DFT results

According to r²SCAN+D3(BJ), C4H5F3O3 in #2 (P = 6 GPa) has a calculated smallest direct gap of 5.368 eV. According to HSE06, Cs2YScSe4 in P-3m1 has a calculated smallest direct gap of 3.258 eV, a shear modulus (Hill average) of 23.33 GPa, a Young's modulus (Hill average) of 58.31 GPa, an elastic constant C11 of 68.85 GPa, an elastic constant C12 of 23.78 GPa and an elastic constant C13 of 21.40 GPa. At the HSE06+D3(BJ) level, GaAl4B3N8 in P3m1 shows a calculated smallest direct gap of 2.558 eV. At the HSE03 level, TiAlAgSe4 in #82 shows a calculated smallest direct gap of 2.131 eV. At the HSE06 level, AgZn2GaTe4 in I-42m shows a calculated smallest direct gap of 1.643 eV. At the r²SCAN+D3(BJ) level, AsPTe3 in #12 shows a calculated smallest direct gap of 0.296 eV. At the evGW0@r²SCAN level, GaAl4BP6 in Cm shows a calculated smallest direct gap of 2.113 eV. According to PBE0, AlYBaO4 in #74 (keeping the BaScAlO4 lattice) has a calculated smallest direct gap of 5.066 eV. At the HSE06 level, TlCdCsP2 in #12 shows a calculated smallest direct gap of 0.687 eV. At the GW (G0W0 from r²SCAN) level, Te2Se in #160 (+1.2% biaxial strain parallel to (0001)) shows a calculated smallest direct gap of 0.934 eV. According to HSEsol, Sn2LaKO6 in #123 has a calculated smallest direct gap of 3.618 eV. According to r2SCAN, ZrAu3NaSe2S2 in #35 has a calculated smallest direct gap of 0.586 eV.